Computed values

At the rev-vdW-DF2 level, H₂O₂ on Rh(111) with 3.0 preadsorbed CH₂CHCH₂ per nm² (simulation cell of 1.01 nm² in the surface plane) shows a net Bader charge of the adsorbate of -0.08 e, an adsorption-induced work function shift Δφ of 0.27 eV and a highest unscaled harmonic adsorbate frequency ω_max of 3342 cm-1. At the rev-vdW-DF2 level, N₂H₄ on Ir(211) with 9.1 preadsorbed NH per nm² (simulation cell of 1.09 nm² in the surface plane) shows a net Bader charge of the adsorbate of 0.21 e, an adsorption-induced work function shift Δφ of 0.04 eV and a highest unscaled harmonic adsorbate frequency ω_max of 3368 cm-1. According to rev-vdW-DF2, adsorbed HCOOH on chd-precovered (1.9 nm⁻²) Ru(0001) (1.59 nm² cell, chd: 1,3-cyclohexadiene) has a net Bader charge of the adsorbate of -0.13 e, an adsorption-induced work function shift Δφ of 0.10 eV and a highest unscaled harmonic adsorbate frequency ω_max of 2972 cm-1.